{"compound": "(100) ordered Zr₀.₅Ti₀.₅O₂ surface", "space_group": "I4̄m2, tetragonal", "system": "slab thickness = 7.8 Å", "method": "DFT (PBEsol)", "surface energy γ [J m⁻²]": 0.7}
{"compound": "Cd₃Se₂Te", "space_group": "P2₁, monoclinic", "method": "DFT-LDA", "calculated HOMO-LUMO gap [eV]": 0.183}
{"compound": "(101̄0) Zr₂CAl MAX phase surface", "space_group": "P6₃/mmc, hexagonal", "system": "slab thickness = 11.4 Å", "method": "DFT (PBEsol)", "workfunction [eV]": 3.8}
{"compound": "ordered Si₀.₅Ge₀.₅", "space_group": "P3m1, trigonal", "system": "Va_Ge[0] center (site 1 of 6), silicon-rich, 36 atoms/cell", "method": "DFT (PBEsol)", "remark": "doubtful", "energy of formation [eV]": 3.2}
{"compound": "beta-Co", "method": "DFT (PBEsol)", "length of lattice vector a [Å]": 3.466, "calculated density [g/cm3]": 9.398, "mean NN distance [Å]": 2.451, "shortest interatomic distance [Å]": 2.451, "experimental value": "a = 3.545 Å (α, fcc, above 422 C), density = 8.7 g/cm³ (β, 293 K)"}
{"compound": "ordered SnSSe₀.₅Te₀.₅", "space_group": "P3m1, trigonal", "system": "Sb_Te center, -0.75% biaxial strain in the (0001) plane (indexed on the ordered cell), 1 in 4", "method": "PBE+D3(BJ)", "mean density of states in a window of roughly ±0.4 eV centred on EF [states/eV per atom]": 0.268}
{"compound": "(112̄0) WC-type MoN surface", "space_group": "P6̄m2, hexagonal", "system": "slab thickness = 5.7 Å", "method": "DFT (PBE)", "workfunction [eV]": 4.3, "experimental value": "MoN (phase not stated): work function = 5.33 eV (capacitor top electrode material)"}
{"compound": "Zr₄H₇O", "space_group": "P4̄3m, cubic", "system": "Va_Zr[0] center, simulation box of 24 atoms", "method": "DFT-LDA", "remark": "doubtful", "mean density of states in a window of roughly ±0.4 eV centred on EF [states/eV per atom]": 0.261}
{"compound": "(112̄0) 3R-AgGaO₂ surface", "system": "slab thickness = 7.5 Å", "method": "r2SCAN meta-GGA", "calculated Eg (direct) [eV]": 1.076, "experimental value": "bulk AgGaO2 (β, cristobalite structure, Pna21): band gap = 2.18 eV"}
{"compound": "(112̄0) LiNbO3-type LiTaO₃ surface", "system": "slab thickness = 7.7 Å", "method": "PBE0@PBE", "electron affinity χ [eV]": 2.9}
{"compound": "Ag₃Sb", "space_group": "Pmmn, orthorhombic", "system": "Pb_Ag center (site 1 of 2), with 16.7% lead", "method": "DFT (PBEsol)", "length of lattice vector a [Å]": 4.584, "unit cell dimension b [Å]": 6.880, "length of lattice vector c [Å]": 5.347, "average bond length at the dopant site (12 nearest neighbors) [Å]": 3.296, "relative change in mean atomic volume [%]": 13.17}
{"compound": "ordered Hf₀.₅Ti₀.₅C", "space_group": "R3̄m, rhombohedral", "system": "Va_Hf[0] center, simulation box of 28 atoms", "method": "r²SCAN+rVV10", "mean density of states in a window of roughly ±0.4 eV centred on EF [states/eV per atom]": 0.267}
{"compound": "Ag₂PdO₂", "space_group": "Immm, orthorhombic", "system": "Va_Pd[0] center, simulation box of 35 atoms", "method": "r2SCAN meta-GGA", "calculated largest gap near EF [eV]": 0.250, "calculated HOMO-LUMO gap [eV]": 0.000}
{"compound": "PbSb2O6-type SrSb₂O₆", "method": "DFT (PBEsol)", "GH [GPa]": 47.34, "VRH Young's modulus [GPa]": 122.1, "elastic stiffness c11 [GPa]": 224.2, "elastic stiffness c12 [GPa]": 104.9, "elastic stiffness c13 [GPa]": 51.55, "elastic stiffness c33 [GPa]": 102.2}
{"compound": "HfTiGe2Si2", "space_group": "C2", "method": "DFT (PBE)", "enthalpy of formation [eV/atom]": -0.4}
{"compound": "InB₅Al₂N₈", "space_group": "I4̄m2, tetragonal", "system": "In_Al[0] center, simulation box of 32 atoms", "method": "r2SCAN meta-GGA", "average outward displacement of the defect's nearest neighbors [Å]": 0.168, "largest atomic shift in the host crystal [Å]": 0.176}
{"compound": "LuScGeSiO7", "space_group": "P1", "method": "MACE-MPA-0 (machine-learned potential)", "V/N [A^3/atom]": 13}
{"compound": "TaNb2Ge6", "space_group": "C222", "method": "DFT (PBEsol)", "average distance between Nb and its 10 nearest neighbours [Å]": 2.778}
{"compound": "Ga₅AlAs₆", "space_group": "C222, orthorhombic", "system": "Va_As[0] center (next to 1 Al and 3 Ga), simulation box of 24 atoms", "method": "DFT (PBE)", "average outward displacement of the defect's nearest neighbors [Å]": -0.165, "largest atomic shift in the host crystal [Å]": 0.474}
{"compound": "TaSn₃Se₈", "space_group": "P2/m, monoclinic", "system": "2D form, thickness of 2 layers", "method": "PBE+D3(BJ)", "cleavage energy Ecl [J m⁻²]": 0.4}
{"compound": "Sn₃SeS₅", "space_group": "R3, rhombohedral", "system": "2D form, 1-layer slab", "method": "HSE06 hybrid DFT", "calculated Eg (direct) [eV]": 2.495}
{"compound": "MgSnGe₄O₆", "space_group": "Pmm2, orthorhombic", "method": "rVV10", "electron effective mass [m₀]": 0.46}
{"compound": "Cd2SeTe", "space_group": "P3m1", "system": "(11-20) surface, 6.8 Å film", "method": "r2SCAN meta-GGA", "electron affinity χ [eV]": 3.8}
{"compound": "(010) ordered Ge₀.₅Si₀.₅O₂ surface", "space_group": "Cmmm, orthorhombic", "system": "slab thickness = 15.3 Å", "method": "PBE0@PBE", "electron affinity χ [eV]": 4.5}
{"compound": "ordered Ge₀.₇Si₀.₃", "space_group": "R3m, rhombohedral", "system": "Mn_Si center (site 2 of 3), with 11.1% manganese", "method": "DFT (PBE)", "length of lattice vector a [Å]": 4.015, "length of lattice vector c [Å]": 48.80, "average bond length at the dopant site (4 nearest neighbors) [Å]": 2.439, "relative change in mean atomic volume [%]": 0.280}
{"compound": "Mg₂ZnCl₆", "space_group": "C2/m, monoclinic", "system": "2D form, thickness of 2 layers", "method": "PBE+D3(BJ)", "cleavage energy Ecl [J m⁻²]": 0.2}
{"compound": "Ta₇W", "space_group": "Im3̄m, cubic", "system": "Va_W[0] center, tantalum-rich, 32 atoms/cell", "method": "DFT (PBE)", "energy of formation [eV]": 3.3}
{"compound": "B11 TiCu", "method": "DFT (PBE)", "length of lattice vector a [Å]": 3.123, "length of lattice vector c [Å]": 5.926, "calculated density [g/cm3]": 6.402, "mean NN distance [Å]": 2.606, "shortest interatomic distance [Å]": 2.568, "experimental value": "a = 3.11, c = 5.89 Å (γ, B11); TiCu (amorphous): density = 6.25 g/cm³"}
{"compound": "(001) RuNiSi₂ surface", "space_group": "P2₁, monoclinic", "system": "slab thickness = 13.7 Å", "method": "DFT-LDA", "remark": "doubtful: it includes the strain energy of another functional's geometry", "surface energy γ [J m⁻²]": 2.2}
{"compound": "WVSe₂Te₂", "space_group": "P6̄m2, hexagonal", "system": "I_Te center, 1/8 substitution", "method": "HSE06 hybrid DFT", "net spin magnetic moment per cell [μB]": 5.441, "maximum spin magnetic moment on a single atom [μB]": 1.800}
{"compound": "alpha-TiBr₃", "method": "optB88-vdW", "mean density of states in a window of roughly ±0.2 eV centred on EF [states/eV per atom]": 0.735, "spin polarisation of the electronic states near the Fermi level [%]": 99.99, "maximum spin magnetic moment on a single atom [μB]": 0.970}
{"compound": "W₂MoS₃Se₃", "space_group": "Cm, monoclinic", "system": "2D form, thickness of 2 layers", "method": "PBE+D3(BJ)", "mean NN distance [Å]": 2.448, "height difference Δz between the highest and lowest atoms [Å]": 9.717, "mean spacing of neighbouring layers [Å]": 6.287}